ordered InP0.5Sb0.5, (11-20)-oriented slab, about 9 Å thick ({110} on the underlying cubic axes), with As for the outermost Sb
functional: PBEsol
ionisation energy: 5.0 eV

SnMgO2 (Aem2), sheet, 2 layers
functional: rVV10
ionisation energy: 5.1 eV

α-PbF2 (Pnma), (010) surface, 7.7 Å film
functional: PBEsol
ionisation energy: 6.6 eV

GaSb, (10-10)-oriented slab, about 11 Å thick
functional: PBEsol+D3(BJ)
ionisation energy: 4.4 eV